DFT results

Q: What does PBEsol give for Cl replacing O (site 4 of 4) in ordered Sr₀.₅Ca₀.₅SnO₃ [Pmn2₁] (1 out of 24)?
A: The substitution energy E_sub is 3.57 eV.

Task: estimate the PBEsol result for N replacing Te in rock-salt GaTe [Fm3̄m] (1 out of 16).
Answer: substitution energy E_sub 1.73 eV

Q: What does HSE06 give for Re substituting for Ta in TaB2 [P-3m1] (1 in 18)?
A: The substitution energy E_sub is 2.92 eV.

Q: What does LDA give for Sb replacing Sn in Pb₃SnSe₂Te₂ [P4mm] (1 out of 4) (remark: doubtful: it includes the strain energy of another functional's geometry)?
A: The substitution energy E_sub is 0.80 eV.

Q: What does r2SCAN give for P replacing C in TaMo₃C₂N₂ [P6̄m2] (1 out of 8)?
A: The substitution energy E_sub is 0.15 eV.

Task: estimate the HSE06 result for Mg replacing Zr in scheelite-type ZrSiO₄ (1 out of 8).
Answer: substitution energy E_sub 9.30 eV

Task: estimate the BLYP result for Sn replacing Cr in C40 CrSi₂ [P6₂22] (1 out of 9) (remark: doubtful: it includes the strain energy of another functional's geometry).
Answer: substitution energy E_sub 6.99 eV

Q: What does HSE06 give for vanadium replacing Sn in ZnGa₂SnN₄ [Pmm2] (1 out of 4) (remark: doubtful: it includes the strain energy of another functional's geometry)?
A: The substitution energy E_sub is -2.46 eV.

Task: estimate the r2SCAN result for Ga replacing Ge in Ag₂GeTe₃ [Cc] (1 out of 6).
Answer: substitution energy E_sub -0.81 eV

Q: What does PET-OMAD-S (machine-learned potential) give for Sb replacing Te (site 4 of 4) in HfSnTe₄ [Cmc2₁] (1 out of 24) (remark: doubtful: it includes the strain energy of another functional's geometry)?
A: The substitution energy E_sub is 0.68 eV.

Q: What does r2SCAN give for Si replacing Co in epsilon-Co₃N (1 out of 18)?
A: The substitution energy E_sub is -0.40 eV.

Q: What does r2SCAN give for In replacing Ag in AgCuSn [F4̄3m] (1 out of 8)?
A: The substitution energy E_sub is -0.47 eV.

Q: What does HSE06 give for Mo replacing Cu in delafossite LaCuO₂ (1 out of 8)?
A: The substitution energy E_sub is 2.47 eV.

Task: estimate the OFR2 result for Hf replacing Zr in Zr₂S [P6₃/mmc] (1 out of 16) (remark: doubtful: it includes the strain energy of another functional's geometry).
Answer: substitution energy E_sub 0.08 eV

Task: estimate the vdW-DF-cx result for Ge replacing In in InAsS [P2₁/m] (1 out of 8) (remark: doubtful: it includes the strain energy of another functional's geometry).
Answer: substitution energy E_sub 0.88 eV

Q: What does rev-vdW-DF2 give for P substituting for Se in Te2Se [R3m] (1 in 16) (remark: doubtful: it includes the strain energy of another functional's geometry)?
A: The substitution energy E_sub is 1.21 eV.

Task: estimate the AM05 result for Ti substituting for Ta in TaAu4 [C2/m] (1 in 6) (remark: doubtful: it includes the strain energy of another functional's geometry).
Answer: substitution energy E_sub -1.56 eV

Q: What does PET-OMAD-S (machine-learned potential) give for Sb replacing Si in Zr₃Pd₄Ge₂Si₂ [C2/m] (1 out of 6)?
A: The substitution energy E_sub is 1.19 eV.

Q: What does PET-MAD-S 1.6 (machine-learned potential) give for Cl replacing Se in La₂RhSe [R3̄m] (1 out of 7)?
A: The substitution energy E_sub is 0.20 eV.

Task: estimate the optPBE-vdW result for S replacing Se in CaLaSe₂ [I4₁/amd] (1 out of 16) (remark: doubtful: it includes the strain energy of another functional's geometry).
Answer: substitution energy E_sub -0.47 eV

Task: estimate the r2SCAN result for Ru substituting for Ge in thortveitite-type Sc2Ge2O7 [C2/m] (1 in 6).
Answer: substitution energy E_sub 4.03 eV

Q: What does SG4 give for Al replacing Sn in Cu₂HgSnS₄ [I4̄2m] (1 out of 4)?
A: The substitution energy E_sub is -1.32 eV.

Q: What does r2SCAN+SOC give for Zr substituting for Nb (site 1 of 2) in NbIr [Pmma] (1 in 12)?
A: The substitution energy E_sub is -0.24 eV.

Task: estimate the optB86b-vdW result for Te substituting for Ga in wurtzite GaN [P63mc] (1 in 18) (remark: doubtful: it includes the strain energy of another functional's geometry).
Answer: substitution energy E_sub 6.35 eV

Task: estimate the PBEsol result for Pb replacing Ta in D022 TaAl₃ (1 out of 9).
Answer: substitution energy E_sub 4.16 eV

Q: What does PET-OMat-S (machine-learned potential) give for As replacing Si (site 1 of 3) in Mn₁₁Si₅ [Pm3̄m] (1 out of 10)?
A: The substitution energy E_sub is 1.09 eV.

Task: estimate the r2SCAN result for Br replacing I (site 2 of 2) in K₂ScTlI₆ [R3] (1 out of 24).
Answer: substitution energy E_sub -0.57 eV

Task: estimate the r2SCAN result for Ge substituting for In in rock-salt InAs [Fm-3m] (1 in 16) (remark: doubtful).
Answer: substitution energy E_sub 0.65 eV

Q: What does r2SCAN give for Mg substituting for Ge (site 1 of 2) in GeS2 [Fdd2] (1 in 12)?
A: The substitution energy E_sub is 0.68 eV.

Task: estimate the LDA result for Ga substituting for Ge (site 2 of 9) in Sn2Ge9Si5 [Cm] (1 in 27).
Answer: substitution energy E_sub 0.09 eV

Task: estimate the r2SCAN+D3(BJ)-ATM result for Re substituting for In in InSb [P3m1] (1 in 18) (remark: doubtful: it includes the strain energy of another functional's geometry).
Answer: substitution energy E_sub 3.56 eV

Q: What does PET-OMat-S (machine-learned potential) give for Hg replacing In (site 3 of 3) in In₆AlPSb₆ [P1] (1 out of 12)?
A: The substitution energy E_sub is 0.68 eV.